Calculated properties

r²SCAN run on orthorhombic CuRbS4Sm2 (space group Cmcm, orthorhombic) finished: mean onsite force constant of the rubidium atoms = 39 N/m, mean onsite force constant of the samarium atoms = 128 N/m, mean onsite force constant of the copper atoms = 55 N/m, mean onsite force constant of the sulfur atoms = 106 N/m
r2SCAN+rVV10 run on Ba2Ag2AsP (space group P-6m2) finished: mean onsite force constant of the barium atoms = 66 N/m, mean onsite force constant of the silver atoms = 65 N/m, mean onsite force constant of the arsenic atoms = 96 N/m, mean onsite force constant of the phosphorus atoms = 78 N/m
r2SCAN+rVV10 run on Cs3Ca2MgCl9 (space group P-3m1) finished: mean onsite force constant of the cesium atoms = 23 N/m, mean onsite force constant of the calcium atoms = 109 N/m, mean onsite force constant of the magnesium atoms = 85 N/m, mean onsite force constant of the chlorine atoms = 53 N/m
r2SCAN+rVV10 run on monoclinic AsAuO2 (space group C2, monoclinic) finished: mean onsite force constant of the gold atoms = 182 N/m, mean onsite force constant of the arsenic atoms = 535 N/m, mean onsite force constant of the oxygen atoms = 256 N/m
r²SCAN run on tetragonal Cu6P2Sr (space group P4/mmm, tetragonal) finished: mean onsite force constant of the strontium atoms = 59 N/m, mean onsite force constant of the copper atoms = 102 N/m, mean onsite force constant of the phosphorus atoms = 137 N/m
r2SCAN+rVV10 run on Y3In3TiS8 (space group R-3m) finished: mean onsite force constant of the yttrium atoms = 141 N/m, mean onsite force constant of the indium atoms = 25 N/m, mean onsite force constant of the titanium atoms = 119 N/m, mean onsite force constant of the sulfur atoms = 96 N/m
r²SCAN run on hexagonal GaIrTh (space group P-62m, hexagonal) finished: mean onsite force constant of the thorium atoms = 134 N/m, mean onsite force constant of the iridium atoms = 105 N/m, mean onsite force constant of the gallium atoms = 98 N/m
r²SCAN run on hcp Hf finished: mean onsite force constant of the hafnium atoms = 129 N/m
r2SCAN+U run on La2CoIrO6 (space group P21/c) finished: mean onsite force constant of the lanthanum atoms = 156 N/m, mean onsite force constant of the cobalt atoms = 168 N/m, mean onsite force constant of the iridium atoms = 581 N/m, mean onsite force constant of the oxygen atoms = 156 N/m
r2SCAN+rVV10 run on tetragonal LaRbSe4 (space group P4/nbm, tetragonal) finished: mean onsite force constant of the rubidium atoms = 30 N/m, mean onsite force constant of the lanthanum atoms = 123 N/m, mean onsite force constant of the selenium atoms = 98 N/m
r²SCAN run on tetragonal AlCuMg14O16 (space group P4/mmm, tetragonal) finished: mean onsite force constant of the copper atoms = 70 N/m, mean onsite force constant of the magnesium atoms = 191 N/m, mean onsite force constant of the aluminum atoms = 261 N/m, mean onsite force constant of the oxygen atoms = 198 N/m
r²SCAN run on cubic BiCoTi (space group F-43m, cubic) finished: mean onsite force constant of the titanium atoms = 141 N/m, mean onsite force constant of the cobalt atoms = 171 N/m, mean onsite force constant of the bismuth atoms = 204 N/m